First-principles data

r2SCAN shifted to the HSE06 gap gives BiF5Sn (space group C2/c, #15) an onset of direct absorption at 1 per μm of 4.22 eV, a calculated onset above band gap of 0.07 eV, an onset of direct absorption at 10 per μm of 4.52 eV, a direct absorption at 589 nm of 0.00 per μm and an efficiency of an ideal solar cell 0.5 μm thick by direct absorption of 0.0 %. r2SCAN shifted to the HSE06 gap gives O3W (space group P2_1/c, #14) an onset of direct absorption at 1 per μm of 3.77 eV, a calculated onset above band gap of 0.90 eV, an onset of direct absorption at 10 per μm of 4.05 eV, a direct absorption at 589 nm of 0.00 per μm and an efficiency of an ideal solar cell 0.5 μm thick by direct absorption of 0.8 %. r2SCAN shifted to the HSE06 gap gives Yb2(CN2)3 (space group R-3c) an onset of direct absorption at 1 per μm of 3.38 eV, a calculated onset above band gap of 0.06 eV, an onset of direct absorption at 10 per μm of 3.48 eV, a direct absorption at 589 nm of 0.00 per μm and an efficiency of an ideal solar cell 0.5 μm thick by direct absorption of 1.9 %. r2SCAN+U shifted to the HSE06 gap gives ordered Hg0.5Zn0.5NiF4 (space group Cmmm, #65) an onset of direct absorption at 1 per μm of 5.21 eV, a calculated onset above band gap of 0.97 eV, an onset of direct absorption at 10 per μm of 5.93 eV, a direct absorption at 589 nm of 0.00 per μm and an efficiency of an ideal solar cell 0.5 μm thick by direct absorption of 0.0 %.